dissociative electron attachment to gas-phase CuCl(OH) yielding Cl⁻ and Cu(OH) was studied in B2GP-PLYP-D3(BJ)//ωB97X-D3(BJ) (remark: not checked against measurements; the double hybrid and the other functionals disagree), where its thermochemical threshold at 0 K equals -1.16 eV.
Within HSE06 on r²SCAN geometries, an In atom (bonded to 4 O and 1 H; to 4 O without the defect; 1.93 Å from the defect) at an O vacancy holding one H (charge +1; as H on metal; the missing O was bonded to 2 In and 1 Zn; nearest metals In at 1.9 Å, In at 2.0 Å, In at 3.2 Å, Zn at 3.4 Å and In at 3.4 Å) in amorphous InGaZnO4 of low density (5.53 g/cm³) (remark: such values missed their lab check, which had only other elements; a learned potential made the glass; includes a lasting rearrangement of the glass) is found to have an indium-115 quadrupolar coupling C_Q of 228 MHz.
Within PBEsol at r²SCAN's lattice, the H(i)-Al(In) associate in bixbyite In2O3 [Ia-3, cubic] (charge +1, C1 symmetry, local vibrational mode: the 2nd highest of 4, a bend or wag of H across its bond to O) is found to have a harmonic wavenumber ν̃ of 967 cm-1.
Within transition-state theory on optB88-vdW//r²SCAN+rVV10, the reaction O-H* + Mo(NMe2)4 → O-Mo(NMe2)3* + HNMe2 (Mo(NMe2)4 = tetrakis(dimethylamido)molybdenum) on OH-covered Cu2O(100) (5.6 bridging OH per nm²), a model for native Cu oxide (1.43 nm² supercell, gas pressure 10 Pa) (remark: r2SCAN+rVV10 missed its lab check on sticking probabilities) is found to have a log₁₀ of the net reaction rate per surface site (s⁻¹) at 150 °C, side reactions ignored of 4.1, a log₁₀ of the net reaction rate per surface site (s⁻¹) at 250 °C, side reactions ignored of 3.4, a log₁₀ of the net reaction rate per surface site (s⁻¹) at 350 °C, side reactions ignored of 2.4 and a log₁₀ of the net reaction rate per surface site (s⁻¹) at 450 °C, side reactions ignored of 1.6.